## LaAlO3 in the amorphous state, reaction Al-O + H2O → Al-OH + H-O of one molecule with one Al-O bond, at one 1.76 Å bond picked for a low transition state and for a low product, with the attacked Al bonded to 4 O, and the leaving O to 2 Al and 1 La at angles of 95° and 121° to the bond, at the transition state
r2SCAN+rVV10 results
remark: a learned potential made the glass; other bonds change too; the attacked bond doesn't fully break
Bader effective charge of the Al being attacked: 2.47 e
Bader effective charge of the departing O atom: -1.57 e
Bader charge on the O atom of the molecule: -1.38 e
Bader charge on the transferred H atom: 0.64 e